Crystal, Symmetry, Case, lab value, Functional, Remark, Result
N5Sc4Ti (110) surface, I4/mmm, t_film = 4.4 Å, -, DFT (r2SCAN), -, average nearest-neighbor distance ⟨d_NN⟩ 2.100 angstrom; slab thickness d between the centres of the outermost atoms 2.179 angstrom; shortest nearest-neighbor distance 1.959 angstrom
Ba3BiO9Rh2, P-3m1, "neutral Bi(i) center, pure-element reservoirs, 30-atom supercell", -, DFT (PBEsol), -, energy of formation 3.0 eV
Cu2Si2U, P4/nmm, "neutral V(Si) center (5-fold site), pure-element reservoirs, 30-atom supercell", -, MACE-MPA-0 (machine-learned potential), -, energy of formation 1.9 eV
Mg4Y5Zn (110) surface, P4/mmm, t_film = 10.3 Å, -, HSE12, doubtful: it includes the strain energy of another functional's geometry, surface energy γ 1.1 J m-2
RuGa2Al6, P31m, "neutral Ga-on-Al antisite (13-fold site), 27-atom cell, from the pure elements", -, hybrid DFT (HSE06), doubtful: it includes the strain energy of another functional's geometry, energy of formation 0.1 eV
BaAl2S4, P4/nbm, "(100) surface, 11.5 Å film", "bulk BaAl2S4 (cubic, Pa-3): band gap = 4.1 eV", HISS+SOC, -, calculated lowest direct band-gap energy E_dir 4.928 eV
AuCu2In4PdSn8, C2/m, -, -, PET-OMat-S (machine-learned potential), -, shear sound speed (polycrystalline) 1.073 km/s; Debye characteristic temperature from elastic data 123.2 K
Cd3S4Se2Zn3 (100) surface, C2, t_film = 18.1 Å, -, DFT (r2SCAN), -, surface energy γ 0.4 J m-2
Pt3AuSb8, R-3, "Sn substituting for Sb (next to 1 Au, 2 Pt and 1 Sb), 1 in 16", -, OFR2, doubtful: it includes the strain energy of another functional's geometry, substitution energy -0.1 eV
As4BGa2In, Cm, -, -, DFT (PBEsol), -, compression modulus 74 GPa
Sn3Si5, I-42m, "Sb substituting for Sn (site 2 of 2), 1 in 15", -, MACE-MPA-0 (machine-learned potential), -, substitution energy 0.2 eV
LaZnAl, P4/nmm, "Y substituting for La, 25% Y", -, DFT (r2SCAN), doubtful, unit cell dimension c 7.513 angstrom